{"compound": "amorphous InGaZnO4 (cooled at 3 K/ps)", "system": "O atom (bonded to 2 In and 2 Zn; 2.75 Å from the defect) at an O vacancy holding one H (charge +1; as H on metal; the missing O was bonded to 3 In; nearest metals In at 1.9 Å, In at 2.2 Å, In at 2.3 Å, Ga at 2.9 Å and Ga at 3.5 Å)", "method": "DFT (r2SCAN)", "remark": "not checked against measurements; a learned potential made the glass; without the cell's charged background, about 0.2 eV higher per unit of positive charge; with the core hole its sign may differ", "initial-state O 1s binding-energy shift (relative to its element's mean in the defect-free film) [eV]": 0.16, "initial-state O 1s binding-energy shift (relative to the same atom without the defect) [eV]": 0.36}